Simulation summary

| formula | symmetry | case | method | remark | result |
|---|---|---|---|---|---|
| 2H-MoS2 (P63/mmc) with Ta on 3.12% of the Mo sites (5.8×10²⁰ cm⁻³) | - | bulk layered crystal, periodic array of neutral dopants, at the undoped r2SCAN+rVV10 lattice, no spin-orbit coupling | TASK on r²SCAN+rVV10 geometries | the same calculation in HSE06 missed its lab check; the band edge that is followed isn't the host's outermost in this method | calculated doping-induced band gap change between the host-like band edges -0.045 eV |
| bare wurtzite ZnO(101̄0) | - | ordered monolayer of the thiol C11H25NS (R-SH → RS* + H*, R = 11-aminoundecyl, H* on a surface anion), coverage 3.98 molecules nm⁻², 2 per surface cell | r²SCAN+rVV10 on rev-vdW-DF2 geometries | this kind of calculation missed its lab check; such changes were mostly too negative | work function shift ΔΦ on coating (vacuum-level step, excluding band bending) -0.22 eV |
| wet-chemical Ge-Si bond oxidation in SiGe (Ge(OH)₃-SiH₃ cluster) by aqueous H₂O₂ containing HF | - | +3 explicit H2O, [preassociated etchant] = 1 M, stepwise oxidation | ωB97M-V/SMD//B3LYP-D4 | this method missed its lab check | Gibbs free energy of association of the separated reactants into the reactant complex at 25 °C 15.0 kJ/mol; Gibbs activation energy ΔG‡ of TS1 measured from the separate reactants (2 H transfers with formation of the Si-F bond, 25 °C) 48.3 kJ/mol; ΔG for forming the first intermediate from the separated reactants at 25 °C, prior to bond cleavage 4.6 kJ/mol; relative Gibbs free energy of intermediate 2 at 25 °C (bond broken and not replaced, separated reactants = 0) -0.5 kJ/mol; I3 Gibbs energy relative to the reactant asymptote, bond broken with nothing substituted in its place, 25 °C -35.7 kJ/mol; Gibbs energy of the fourth transition state relative to the separated reactants (Ge-O forms, O-O breaks and 2 H transfers, 25 °C) 48.9 kJ/mol |
| substitutional Si on the Ru site in amorphous Ru₄₆W₂₈N₂₆ | - | averaged over sites | RPBE on r²SCAN geometries | not checked against measurements; a learned potential made the glass; only 2 sites gave a value | substitution energy with bulk Si and bulk Ru as reference states -0.90 eV |
| 3R-MoS2 | R3m | Bi on Mo's site | DD-RSH-CAM | this method missed its lab check | maximum stable charge state, q_max 0.00 e |
| Ag₁ on 3% biaxially strained (tensile) graphene | - | - | PBEsol | the same calculation in r2SCAN+rVV10 missed its lab check on barriers | hopping diffusion barrier E_hop along the lowest-barrier direction 0.014 eV |
| the reaction AlI4* → AlI3* + I* on Al/Cu-terminated η2-CuAl(001) (axes b < c < a) | - | - | r²SCAN+rVV10//rev-vdW-DF2 | this method puts whole depositions too far uphill | ΔE_rxn (species adsorbed separately) -0.15 eV |
| amorphous Al2O3 with 7.2 OH per nm² | - | reaction O-H* + TiCl4 → O-TiCl3* + HCl (first ligand exchange), 1.11 nm² cell | transition-state theory on ωB97M-V//r²SCAN+rVV10 | r2SCAN+rVV10 missed its lab check on barriers; a lower path may exist; one patch of a glass that a learned potential made; other bonds change too | lg(k/s⁻¹), adsorbed state → TS, at 100 °C 3.3; lg(k/s⁻¹), adsorbed state → TS, at 200 °C 5.4; lg(k/s⁻¹), adsorbed state → TS, at 300 °C 6.8; lg(k/s⁻¹), adsorbed state → TS, at 400 °C 7.8 |
| complex of SiH₂BrN(CH₃)₂ with BHBr₂ formed when SiH₃N(CH₃)₂ and BBr₃ exchange ligands in the gas phase | - | singlet state | ωB97X-D3(BJ) | - | B–H distance (bond formed in the reaction) 1.20 Å; MBO of the B–H bond that forms in the reaction 0.98 |
| Si | Fd3̄m, cubic | interstitial K at the perfect screw dislocation, Burgers vector 1/2⟨110⟩, line along ⟨110⟩, core structure: glide set, reconstructed with a double period, one defect per 15.4 Å of line | dielectric-dependent r²SCAN hybrid on r²SCAN geometries | the same calculation in r2SCAN missed its lab check; the core shifts or is rebuilt, so it depends on the defects' spacing | dislocation binding energy of the defect with charge +1, positive if attractive 5.02 eV |
| (101̄0) facet of LaCl₃ | - | ligand transfer Cl* + Hacac → acac* + HCl, which hands acac to a top La atom (originally bonded to 8 Cl), 1.96 nm² slab cell | r²SCAN+rVV10 | - | Bader charge of the reacting Cl at the TS -0.42 e; Bader charge of the reacting H at the TS 0.39 e; Bader charge of the reacting O at the TS -1.26 e |
| bare (110) surface of rutile TiO₂ | - | C atom (in C2H6Al; bonded to 3 H and Al; C-Al 1.98 Å) of the adsorbed product of the step AlMe3 → AlMe2* + Me*, 0.87 nm⁻² coverage | HSE06 ΔSCF on r²SCAN+rVV10 geometries | not checked against measurements; the product may have lower forms | C 1s photoelectron binding-energy shift ΔEb, taking C bonded to 3 H and Al in gaseous (CH3)3Al as zero -0.70 eV |
| interfacial Cu in the Rh(111)/N-TaN(0001) coincidence interface (N-terminated TaN, WC structure type) | - | Γ = 1/1.00 atoms/nm², 16:13 interface supercell, twisted by 13.9°, TaN lattice strained 1.5% and 1.5% | PBEsol | the same calculation in r2SCAN missed its lab check; an idealized interface, with no sites tried inside the TaN; the fracture surfaces are metastable | ΔW_sep per solute atom (Rice-Wang), solute on the Rh fracture surface, negative for embrittlement 0.12 eV |
| initially clean TiN(100) surface with H added to a coverage of 5.6 × 10¹⁴ cm⁻² | - | recoil ejection of NH2 from the surface, surface-normal impulse toward the vacuum on all of NH₂, linked to the slab by 2 N–Ti bonds, its N located 0.71 Å below the uppermost atom, 0.71 nm² cell at 0 K | PBEsol on r²SCAN geometries | not checked against measurements | rigid separation energy of neutral NH₂ from the surface (no atoms relaxed) 4.29 eV |
| monoclinic Ga₂O₃ | - | aluminum-calcium pair (Al_Ga–Ca_Ga), charge 0, spin 1/2, on the Ga site with 6 O at a mean 2.00 Å and the Ga site with 6 O at a mean 2.00 Å, about C1 symmetry, nucleus: Ca with 6 O at 2.14 to 2.32 Å, part of the defect, 2.32 Å from the atom with the most spin | DD-PBE0 on HSE06 geometries | the isotropic part lacks core polarization | ⁴³Ca Fermi-contact hyperfine constant 2.75 MHz; anisotropic ⁴³Ca hyperfine constant b (A∥ = a + 2b) -0.17 MHz |
| amorphous InGaZnO4 with 6.9 OH per nm² | - | gain peak (mostly the O-H stretch of hydrogen-bonded OH bonded to Si) in the infrared difference spectrum (after less before, reacting groups only, field normal to the surface, 20 cm-1 line width) of the step O-SiH2(NEt2)* + H2O → O-SiH2(OH)* + HNEt2 (earlier: SiH2(NEt2)2 binds at O-H and loses NEt2 as HNEt2), 1.2 nm² cell | r²SCAN+rVV10 | not checked against measurements; one small patch, and a learned potential made the glass; the product may have lower forms | increase in infrared intensity per cell (equivalent single line of the same height) 17 km/mol |
| baddeleyite (ZrO₂) | - | gallium-germanium pair (Ga_Zr–Ge_Zr), charge 0, spin 1/2, about C1 symmetry, nucleus: O with 1 Ga at 1.91 Å and 2 Zr at 2.21 to 2.25 Å, 2.26 Å from the atom with the most spin | HSE06 | a lower, rearranged state exists | smallest-magnitude principal value of the ¹⁷O hyperfine tensor -5.79 MHz; ¹⁷O principal hyperfine coupling constant (middle by magnitude) -6.34 MHz; ¹⁷O HFC principal value Aii (greatest in magnitude) -188 MHz; core-polarization contribution to the ¹⁷O isotropic hyperfine coupling constant 52.0 MHz |
| the gas-phase protolysis MoOCl4 + PH3 → MoO(PH2)Cl3 + HCl | - | - | transition-state theory with Eckart tunneling on PW6B95-D3(BJ)//ωB97X-D3(BJ) | the same calculation in ωB97M-V missed its lab check on rates | log10(k∞/cm³ molecule⁻¹ s⁻¹) at 100 °C -21.6; log10(k∞/cm³ molecule⁻¹ s⁻¹) at 200 °C -19.9; log10(k∞/cm³ molecule⁻¹ s⁻¹) at 300 °C -18.8; log10(k∞/cm³ molecule⁻¹ s⁻¹) at 400 °C -17.9 |
| wurtzite AlN | P63mc | Au on Al's site, charge +2, spin 1, about C3v symmetry, nucleus: Al with 4 N at 1.87 to 1.96 Å, 3.11 Å from the atom with the most spin, mean of 3 alike | PBEsol on HSE06 geometries | the isotropic part lacks core polarization | a_iso(²⁷Al) 1.52 MHz; axial part b of the aluminum-27 hyperfine interaction (A∥ = A_iso + 2b) 0.49 MHz |
| AlF₃/α-AlF₃(011̄2) with one AlF₃ unit added | - | reaction Al* + 3 F* + 2 N2H4(g) → AlF3(N2H4)2(g) at the added Al atom (originally bonded to 5 F), 1.92 nm² slab cell | ωB97M-V//r²SCAN+rVV10 | not checked against measurements | overall energy of reaction per atom etched 0.47 eV |
| 3C-SiC | - | calcium substituting for carbon (Ca_C), charge state +2, off-center Ca, free-carrier scattering neglected | HSE06 (partly with r²SCAN force constants) + T-matrix and Boltzmann transport | the same calculation in r2SCAN missed its lab check on dopants that give free carriers; the defect's scattering is probably a little low; may not be converged in the phonon mesh; rough, as it's largely extrapolated to long waves; from a small supercell, whose images affect the defect strongly | κL at 300 K with 1 × 10²¹ defects/cm³ 70.9 W/mK |
| aqueous [VOF(OH)3]²⁻ | - | square pyramidal, doublet | B3LYP-D4/C-PCM with 12 explicit outer waters | - | average bond distance r(V–F) 1.941 Å; mean bond length ⟨V–O_oxo⟩ 1.655 Å; V–O(H) bond length (avg.) 1.929 Å; number of hydrogen bonds donated to outer-sphere water molecules 3; no. of H-bonds accepted from outer H₂O 8 |
| single interstitial W atom in a-Si₃N₄ | - | total charge 0, sample mean over the set of cells | r²SCAN | a learned potential made the glass; a saddle is unconfirmed | Bader charge of W at the transition state of migration 1.16 e; total magnetic moment at the transition state of migration 1 μB; distance between W and the closest neighboring atom in the activated state of migration 2.06 Å; E_strain(TS) of the amorphous host, migration 8.65 eV |
| vapor-phase ligand metathesis of NiCl₂ with SiH(CH₃)₃ giving NiHCl and SiCl(CH₃)₃ | - | - | transition-state theory with Eckart tunneling on PBE0-D3(BJ)//ωB97X-D3(BJ) | not checked against measurements | log10(k∞/cm³ molecule⁻¹ s⁻¹) at 100 °C -17.3; log10(k∞/cm³ molecule⁻¹ s⁻¹) at 200 °C -16.5; log10(k∞/cm³ molecule⁻¹ s⁻¹) at 300 °C -16.0; log10(k∞/cm³ molecule⁻¹ s⁻¹) at 400 °C -15.6 |